First-principles data

PBEsol+DMFT gives TiCo4Ge3 (#139) (at 9 GPa) a largest lasting moment of a d shell in the paramagnet of 0.322 μB, a largest instantaneous moment of a d shell of 1.577 μB and a mass enhancement of the quasiparticles of 1.554. OFR2 predicts that Pd5PbAs (#123) (-2.4% biaxial strain in the (001) plane, other dimensions held) has a reflectance at 589 nm of 64.17 %, a refractive index at 589 nm of 2.953, an extinction coefficient at 589 nm of 4.163, a refractive index at 193 nm of 1.544 and an extinction coefficient at 193 nm of 1.775. GGA-PBEsol gives Zr2OsCo (#166) (remark: not the ground state) a volume of 16.5 Å³/atom. OFR2 gives Ir3Cd7 (#229) (-1% biaxial strain in the (111) plane) a density of states within about 0.4 eV of the Fermi level of 0.493 states/eV per atom. r²SCAN predicts that Mo2WPt6Cu3 (#65) (+2% biaxial strain in the (001) plane) has a longest distance from W to its first shell of neighbours of 2.830 Å and a strain normal to the (001) plane of -2.569 %. mBEEF gives ZrRh6Al (#123) (+2% biaxial strain in the (001) plane) a density of states within about 0.2 eV of the Fermi level of 0.714 states/eV per atom. HISS gives copper(I) phosphide (#221) a mean electron effective mass of 0.29 m_e. PBEsol+U predicts that Ba3TiO5 (#215) has a calculated smallest direct gap of 2.255 eV. MACE-MPA-0 (machine-learned potential) gives Ni3Co4Pt3 (#156) (remark: without LO-TO splitting) a highest zone-center phonon frequency of 267 cm-1. r²SCAN predicts that Nb6MnMg (#200) (-0.8% uniaxial strain along [111]) has a lattice constant a of 5.156 Å, a density of 7.713 g/cm³, a mean distance to the nearest neighbour of 2.575 Å, a shortest distance from Mn to its first shell of neighbours of 2.844 Å, a longest distance from Mn to its first shell of neighbours of 2.876 Å and a mean transverse strain of 0.347 %. GGA-PBEsol gives TaB12 (Fm-3m) a lowest optical phonon at the zone centre (negative if imaginary) of 63.55 cm⁻¹. r²SCAN predicts that CsCrAs2S7 (C2) (on the lattice of CsCrP2S7) has a net magnetic moment of 0.27 μB/atom.